Calculated properties

HSE06 on r2SCAN geometries predicts that an O atom (bonded to 1 In and 2 Ga; 3.42 Å from the defect) at interstitial H (charge +1; as a hydroxyl; nearest metals Ga at 2.3 Å, Ga at 2.4 Å, Ga at 2.7 Å, Ga at 3.0 Å and Ga at 3.0 Å) in amorphous In-Ga-Zn-O (In:Ga:Zn = 1:4:1) (remark: such values missed their lab check; a learned potential made the glass) has an electric quadrupole coupling constant C_Q of the O-17 nucleus of 5.75 MHz.

LAK on r2SCAN geometries gives an O atom (bonded to 2 Ga and 1 Zn at 1.85 to 1.98 Å) in amorphous Ga-Zn-O with Ga:Zn = 1:1 (quenched sample no. 8, free of defects) (remark: such values missed their lab check; a learned potential made the glass) an electric quadrupole coupling constant C_Q of the O-17 nucleus of 3.53 MHz.

LAK on r2SCAN geometries gives an O atom (bonded to 1 In and 2 Ga at 1.86 to 2.09 Å) in amorphous In-Ga-O with In:Ga = 1:5 (quenched sample no. 3, free of defects) (remark: such values missed their lab check; a learned potential made the glass) an electric quadrupole coupling constant C_Q of the O-17 nucleus of 6.64 MHz.

r2SCAN with semicore states gives an O atom (bonded to 2 Ga and 1 Zn at 1.81 to 2.01 Å) in amorphous InGaZnO4 (cooled at 3 K/ps) (defect-free, quenched sample 6) (remark: such values missed their lab check; a learned potential made the glass) an electric quadrupole coupling constant C_Q of the O-17 nucleus of 5.20 MHz.

LAK on r2SCAN geometries predicts that an O atom (bonded to 3 Ga; 3.68 Å from the defect) at interstitial H (charge -1; as a hydroxyl; nearest metals Ga at 2.5 Å, Ga at 2.6 Å, Ga at 2.9 Å, Ga at 3.2 Å and Ga at 3.2 Å) in amorphous Ga2O3 (remark: such values missed their lab check; a learned potential made the glass; it may ionize in a larger cell; metals trap two of the electrons) has an electric quadrupole coupling constant C_Q of the O-17 nucleus of 6.10 MHz.

DFT-r2SCAN gives an O atom (bonded to 1 Ga and 2 Zn; 2.10 Å from the defect) at interstitial H (charge -1; as a hydroxyl; nearest metals Zn at 2.3 Å, Zn at 2.5 Å, Zn at 2.8 Å, Zn at 3.0 Å and Zn at 3.4 Å) in amorphous Ga-Zn oxide (Ga:Zn = 1:5) (remark: such values missed their lab check; a learned potential made the glass; metals trap two of the electrons, and in HSE06 such forms are almost never as stable as charge +1; includes a lasting rearrangement of the glass) an electric quadrupole coupling constant C_Q of the O-17 nucleus of 4.67 MHz and an electric field gradient asymmetry parameter of 0.87.

HSE06 on r2SCAN geometries predicts that an O atom (bonded to 3 In and 1 Ga; 3.28 Å from the defect) at interstitial H (charge -1; as H on metal; nearest metals In at 1.8 Å, In at 2.1 Å, In at 2.8 Å, Ga at 3.1 Å and In at 3.2 Å) in amorphous In-Ga-Zn oxide (In:Ga:Zn = 2:1:1) (remark: such values missed their lab check; a learned potential made the glass; usually not the lowest form at this charge) has an electric quadrupole coupling constant C_Q of the O-17 nucleus of 2.65 MHz.

LAK on r2SCAN geometries predicts that an O atom (neighbours Ga at 1.81 Å (which has 4 O), Ga at 1.87 Å (4 O), Zn at 2.05 Å (5 O); 3.09 Å from the defect) at an O vacancy holding one H (charge +1; as H on metal; the missing O was bonded to 3 Ga; nearest metals Ga at 1.7 Å, Ga at 2.1 Å, Ga at 3.0 Å, Ga at 3.0 Å and Zn at 3.1 Å) in amorphous Ga-Zn-O with Ga:Zn = 2:1 (remark: such values missed their lab check; a learned potential made the glass) has an electric quadrupole coupling constant C_Q of the O-17 nucleus of 4.85 MHz and an electric field gradient asymmetry parameter of 0.58.

HSE06 on r2SCAN geometries predicts that an O atom (bonded to 1 In and 2 Zn; to 1 In and 3 Zn without the defect; 3.17 Å from the defect) at interstitial H (charge -1; as H on metal; nearest metals Zn at 1.7 Å, Zn at 1.7 Å, Zn at 1.9 Å, Zn at 3.1 Å and Zn at 3.2 Å) in amorphous In-Zn-O with In:Zn = 1:5 (remark: such values missed their lab check; a learned potential made the glass; usually not the lowest form at this charge) has an electric quadrupole coupling constant C_Q of the O-17 nucleus of 1.58 MHz.

LAK on r2SCAN geometries predicts that an O atom (bonded to 1 In and 2 Zn at 1.92 to 2.08 Å) in amorphous In-Zn-O with In:Zn = 1:2 (quenched sample no. 4, free of defects) (remark: such values missed their lab check; a learned potential made the glass) has an electric quadrupole coupling constant C_Q of the O-17 nucleus of 4.26 MHz.

HSE06 on r2SCAN geometries predicts that an O atom (bonded to 2 In and 2 Ga; 3.18 Å from the defect) at interstitial H (charge +1; as a hydroxyl; nearest metals Ga at 2.4 Å, In at 2.6 Å, In at 2.7 Å, In at 3.4 Å and In at 3.6 Å) in amorphous In-Ga oxide (In:Ga = 3:1) (remark: such values missed their lab check; a learned potential made the glass) has an electric quadrupole coupling constant C_Q of the O-17 nucleus of -3.48 MHz.

DFT-r2SCAN predicts that an O atom (bonded to 4 In; 3.36 Å from the defect) at an O vacancy holding two H (charge +2; as one H on metal and a hydroxyl; the missing O was bonded to 2 Ga and 1 Zn; nearest metals Ga at 1.8 Å, Zn at 1.9 Å, Ga at 2.8 Å, Ga at 3.2 Å and In at 3.5 Å) in amorphous In-Ga-Zn-O (In:Ga:Zn = 10:1:1) (remark: such values missed their lab check; a learned potential made the glass; the sign means little, as η is near 1) has an electric quadrupole coupling constant C_Q of the O-17 nucleus of 1.66 MHz and an electric field gradient asymmetry parameter of 0.92.

LAK on r2SCAN geometries predicts that an O atom (bonded to 3 In; 2.93 Å from the defect) at an O vacancy (charge 0; the missing O was bonded to 2 In and 1 Ga; nearest metals Ga at 1.6 Å, In at 2.0 Å, In at 2.6 Å, In at 3.1 Å and In at 3.4 Å) in amorphous In-Ga-O with In:Ga = 2:1 (remark: such values missed their lab check; a learned potential made the glass) has an electric quadrupole coupling constant C_Q of the O-17 nucleus of 3.52 MHz.

LAK on r2SCAN geometries predicts that an O atom (bonded to 2 In and 2 Zn; to 1 In and 3 Zn without the defect; 2.58 Å from the defect) at an O vacancy holding one H (charge +1; as H on metal; the missing O was bonded to 1 In and 2 Zn; nearest metals Zn at 1.9 Å, Zn at 2.0 Å, In at 2.3 Å, Zn at 2.8 Å and Zn at 3.1 Å) in amorphous In-Ga-Zn-O (In:Ga:Zn = 5:1:6) (remark: such values missed their lab check; a learned potential made the glass; includes a lasting rearrangement of the glass) has an electric quadrupole coupling constant C_Q of the O-17 nucleus of -1.41 MHz.

HSE06 on r2SCAN geometries predicts that an O atom (bonded to 2 In and 2 Zn; 2.46 Å from the defect) at interstitial H (charge -1; as H on metal; nearest metals Zn at 1.7 Å, Ga at 2.0 Å, In at 2.2 Å, In at 2.3 Å and Zn at 2.9 Å) in amorphous In-Ga-Zn-O (In:Ga:Zn = 2:3:1) (remark: such values missed their lab check; a learned potential made the glass; usually not the lowest form at this charge) has an electric quadrupole coupling constant C_Q of the O-17 nucleus of 1.81 MHz.

LAK on r2SCAN geometries predicts that an O atom (bonded to 4 Zn; 3.26 Å from the defect) at an O vacancy with one H 3.0 Å away (charge -1; as H on metal; the missing O was bonded to 1 In and 3 Zn; the metals nearest to the vacant site are Zn at 1.4 Å, Zn at 1.5 Å, In at 2.1 Å, Zn at 2.5 Å and Zn at 3.2 Å) in amorphous In-Zn-O with In:Zn = 1:3 (remark: such values missed their lab check; a learned potential made the glass; it may ionize in a larger cell; metals trap two of the electrons, and in HSE06 such forms are almost never as stable as charge +1) has an electric quadrupole coupling constant C_Q of the O-17 nucleus of -1.87 MHz.